zirconium niobium carbide ZrNb$_2$C$_2$ (Immm) by SOGGA -> energy of formation -0.73 eV/atom
GaIn$_4$As$_3$Bi$_2$ (R3m) by DFT (r2SCAN) -> lowest optical phonon at the zone centre (negative if imaginary) 21.48 cm⁻¹
Cu$_2$CdSnS$_2$Se$_2$ (C2) by DFT (r2SCAN) -> highest zone-centre vibration of the computed cell 324.3 cm⁻¹
MgGeO$_3$ (R32) by DFT (r2SCAN) -> mean electron mass 0.33 m_e